Computed values

Al₅P₄As (Imm2, no. 44) | HSE06 | calculated minimum direct energy gap: 2.145 eV
In₃AlP₂Sb₂ (Pmm2, no. 25) | r2SCAN | lowest zone-centre optic mode frequency (negative when imaginary): 37.12 1/cm | average κL at 300 K: 11.59 W m-1 K-1 | mean κ_lat of the monoisotopic crystal at T = 300 K: 11.65 W m-1 K-1
intermetallic RuCu₂ (I4/mmm, no. 139) | PBEsol | cell volume per atom: 12.1 Å^3/atom
ScSbSe (P4/nmm, no. 129), uniaxially strained by +3% along [001] | MACE-MPA-0 (machine-learned potential) (remark: without LO-TO splitting) | highest Γ-point phonon frequency: 194 1/cm
NbRuMo4 (P3m1) | HISS | cell volume per atom: 15.3 Å^3/atom
C2GeSi9 (P3m1) | HSE06 | formation energy: 0.32 eV atom⁻¹
indium iron fluoride (InFeF₆) (P-1, no. 2) | r2SCAN | highest spin moment of any atom: 4.190 Bohr magnetons
strontium magnesium silver silicide (SrMgAg₂Si₂) (P-3m1, no. 164) | HSEsol | c33: 91.73 GPa | c44: 30.02 GPa | ν_VRH: 0.271 | vL (polycrystal): 4.757 km/s | polycrystalline transverse sound velocity: 2.667 km/s | θD from elastic constants: 324.3 K